DFT results

## VCoSi (Pnma)
r2SCAN results
formation enthalpy: -0.6 eV/atom

## CuNiPdO4 (Imma)
r²SCANh results
formation enthalpy: -0.8 eV/atom

## Rb3Bi2I6Br3 (P-3m1)
r²SCAN+rVV10 results
formation enthalpy: -1.1 eV/atom

## Sr7Al12WO24Se2 (Cm)
HSEsol results
formation enthalpy: -3.0 eV/atom

## La2Ga2Ge (Cmcm)
r2SCAN results
formation enthalpy: -0.9 eV/atom

## ordered Mg0.25Hg0.25Zn0.5Se (I-42m)
HSE06+D3 results
formation enthalpy: -0.8 eV/atom

## LaIr2GaSi (P4/nmm)
r2SCAN results
formation enthalpy: -1.0 eV/atom

## ThOS (thorium oxide sulfide) (P4/nmm)
r2SCAN results
formation enthalpy: -3.4 eV/atom

## KPb15Se16 (Im-3m)
r²SCAN+rVV10 results
formation enthalpy: -0.7 eV/atom

## ordered Cd0.2Zn0.8Te0.8S0.2 (I-4)
r²SCAN+rVV10 results
formation enthalpy: -0.6 eV/atom

## Sc3MgAl (Cmcm)
r²SCAN+rVV10 results
formation enthalpy: -0.2 eV/atom

## Y2CuSi (Amm2)
r²SCAN+rVV10 results
formation enthalpy: -0.6 eV/atom